* gas-phase dissociative ionization e⁻ + GeMe2(NH2) → GeMe2 + NH2⁺ + 2 e⁻: PBE0-D3(BJ)//ωB97X-D3(BJ) (remark: not checked against measurements; a structure keeps a stray imaginary mode) thermochemical threshold at 0 K 13.66 eV
* substitutional Ag impurity at a lattice site 4.3 Å beneath the (111) surface of Rh: rev-vdW-DF2 h_Ag above the clean-surface top atomic plane -4.33 Å, Ag off-centering distance 0.01 Å, distance from the silver atom to its nearest rhodium neighbor 2.73 Å, atoms-in-molecules (AIM) charge of silver 0.02 e, greatest distance moved by a host atom 0.07 Å